Simulation summary

TaH2, (111) film, about 10 Å thick, with N for the outermost H by MS-B86bl → density of states within about 0.2 eV of the Fermi energy 0.414 states/eV per atom
SnZnSc(010) surface (Pnma), film 8.6 angstroms in thickness by vdW-DF2 (remark: doubtful: it includes the strain energy of another functional's geometry) → surface energy σ 0.5 J/m^2
ordered AgBr0.5Cl1.5 (Pm), two-dimensional (2D) nanosheet, 1 ML by HSE06+D3(BJ) (remark: doubtful: it includes the strain energy of another functional's geometry) → ΔHf -0.2 eV per atom
TlCaI3, Cd_{Tl} in a sheet, on 1 of 6 sublattice sites by r2SCAN+rVV10 → cell spin magnetic moment 1 μB, largest local spin magnetic moment μ_spin 0.427 μB